crystal, space group, system, theory, remark, relative change in the (0001) interplanar spacing [%]
CaTcF6, R-3, -1% biaxial strain in the (0001) plane, DFT-PBEsol, -, 1.563
rhombohedral FeCo4Ni2, R3m, -1% biaxial strain parallel to (0001), DFT-PBEsol, -, 0.597
trigonal TiSn2NbSe8, P3m1, -2% biaxial strain parallel to (0001), r2SCAN+D3(BJ), -, 1.202
La6UO12, R-3, +1% biaxial strain in the (0001) plane, DFT (r2SCAN), -, -0.759
Ni3In2Se2, R-3m, +1% biaxial strain in the (0001) plane, DFT (r2SCAN), -, -0.782
TiNb3S8, P-3m1, -2% biaxial strain in the (0001) plane, r2SCAN+D3(BJ), -, 0.840
palmierite-type Ba3Nb2O8, R-3m, -0.5% biaxial strain parallel to (0001), DFT (r2SCAN), -, 0.339
rhombohedral MgCd6S7, R3m, +1.5% biaxial strain parallel to (0001), hybrid DFT (HSE06), -, -1.315
La2NiCuGe2, P-6m2, +2% biaxial strain in the (0001) plane, DFT-PBEsol, -, -2.613
HgZn3S3Te, R3m, -0.8% biaxial strain in the (0001) plane, DFT (r2SCAN), -, 0.495
W3GaC2, P63/mmc, -0.8% biaxial strain in the (0001) plane, DFT (r2SCAN), -, 0.743
Hf4ZrS9Te, P3m1, -1% biaxial strain in the (0001) plane, r2SCAN+D3(BJ), -, 0.481
rhombohedral ordered Cd0.25Zn0.75O, R-3m, -1% biaxial strain parallel to (0001), DFT (r2SCAN), -, 0.806
rhombohedral NiAgCu5, R3m, -1% biaxial strain parallel to (0001), DFT (r2SCAN), -, 0.763
AlB2-type CrB2, P6/mmm, -1.5% biaxial strain in the (0001) plane, DFT-PBEsol, doubtful, 2.004
rhombohedral GaB4P5, R3m, -0.5% biaxial strain parallel to (0001), DFT (r2SCAN), -, 0.138
hexagonal TaWMo2Co12, P-6m2, +2% biaxial strain parallel to (0001), DFT (r2SCAN), -, -1.273
hexagonal VCo3, P6_3/mmc, +1.5% biaxial strain parallel to (0001), DFT (r2SCAN), -, -0.731
ScV2, P6/mmm, +3% biaxial strain in the (0001) plane, DFT (r2SCAN), -, -1.966
rhombohedral TaSe2, R-3m, +0.8% biaxial strain parallel to (0001), r2SCAN+D3(BJ), -, -0.305
rhombohedral TiSnTaS6, R3, +1.6% biaxial strain parallel to (0001), r2SCAN+D3(BJ), -, -0.835
trigonal Cd5ZnSSe5, P3m1, -1% biaxial strain parallel to (0001), hybrid DFT (HSE06), -, 0.815
hexagonal MnNi5, P-62m, -0.75% biaxial strain parallel to (0001), DFT-PBEsol, -, 0.440
1T-HfTe2, -, -3.6% biaxial strain parallel to (0001), r2SCAN+D3(BJ), -, 1.744
trigonal WCrSi4C6, P3m1, +2.4% biaxial strain parallel to (0001), DFT-PBEsol, -, -1.065
trigonal ordered Ga0.5Al0.5P, P3m1, -2% biaxial strain parallel to (0001), DFT-PBEsol, -, 0.953
rhombohedral ordered Cd0.6Mg0.4Te, R3m, +2.4% biaxial strain parallel to (0001), DFT (r2SCAN), -, -1.877
trigonal RaSb2O6, P-31m, +3% biaxial strain parallel to (0001), hybrid DFT (HSE06), -, -2.611
trigonal Sn3Br4I2, P-3m1, -1% biaxial strain parallel to (0001), r2SCAN+rVV10, -, 1.212
rhombohedral Bi3S4, R-3m, -0.8% biaxial strain parallel to (0001), r2SCAN+D3(BJ), -, 1.159
hexagonal Cd4Pd2GaAl, P-6m2, -1.2% biaxial strain parallel to (0001), DFT (r2SCAN), -, 0.987
perovskite LaNiO3, R-3c, -1.5% biaxial strain parallel to (0001), DFT (r2SCAN), -, 1.246